Task: estimate the PBEsol result for a vanadium dopant on a Si site in 4H-SiC (4H polytype, quasi-cubic (k) Si site, charge +1) (remark: from a small supercell, whose images affect the defect strongly).
Answer: nearest-neighbor V–C distance (3 C atoms) 1.92 Å, V–C bond-stretching force constant (3 nearest C neighbours) 12.8 eV/Å², V–C distance (4th nearest C atom) 1.93 Å and V–C stretching force constant for the 4th nearest C atom 11.9 eV/Å²